monoclinic yttrium cobalt silicide YCoSi₂ (space group P2₁/m, no. 11) by r2SCAN -> formation energy -0.8 eV/atom
orthorhombic calcium iron boride CaFe₂B₆ (space group Immm, no. 71) by r2SCAN -> 44 component of the elastic stiffness tensor in Voigt notation 185 GPa, 55 component of the elastic stiffness tensor in Voigt notation 182 GPa, 66 component of the elastic stiffness tensor in Voigt notation 175 GPa
orthorhombic lanthanum gadolinium vanadium oxide LaGd₃V₄O₁₆ (space group C222, no. 21) by r2SCAN -> b-axis hole effective mass 3.5 m_0, effective mass of holes in the c direction 4.1 m_0, a-axis hole effective mass 7.5 m_0
tetragonal Ni₆PdAl intermetallic (space group P4/mmm, no. 123) by r2SCAN -> average interband ε₂ between 800 and 2500 nm 44
monoclinic Mo₂OF₈ (space group C2/m, no. 12) by r2SCAN+U+rVV10 -> hole band mass in a direction inclined at 8° to [001] 7.5 m_0, b-axis hole effective mass 44 m_0
tetragonal barium gold arsenide BaAu₃As (space group I4mm, no. 107) by r2SCAN -> orbital-resolved DOS at EF for Ba 5d (eV⁻¹ per Ba atom) 0.45, orbital-resolved DOS at EF for Au 5d (eV⁻¹ per Au atom) 0.063, orbital-resolved DOS at EF for As 4s (eV⁻¹ per As atom) 0.051, orbital-resolved DOS at EF for As 4p (eV⁻¹ per As atom) 0.35
tetragonal ytterbium ruthenium boride YbRu₄B₄ (space group I4₁/acd, no. 142) by r2SCAN -> mean atoms-in-molecules (AIM) charge on Yb 1.59 e, mean atoms-in-molecules (AIM) charge on Ru -0.16 e, mean atoms-in-molecules (AIM) charge on B -0.23 e
triclinic AgAu₃Zn intermetallic (space group P1̄, no. 2) by r2SCAN -> interband ε2 at 3 eV 6.1, interband ε2 at 5 eV 4.5
orthorhombic Fe₃Sb₂O₄Br₄ (space group Cmce, no. 64) by r2SCAN+U+rVV10 -> magnetization M 0.0 Bohr magnetons per atom
orthorhombic cesium potassium silver bromide CsKAgBr₄ (space group Cmcm, no. 63) by r2SCAN+rVV10 -> Ag–Br nearest-neighbor distance 2.65 Å, K–Br nearest-neighbor distance 3.42 Å, Cs–Br nearest-neighbor distance 3.44 Å
BaAu12 (space group I4/mmm) by r2SCAN -> bulk modulus K 117 GPa
Sc5ON4 (space group Immm) by r2SCAN -> formation energy -2.5 eV/atom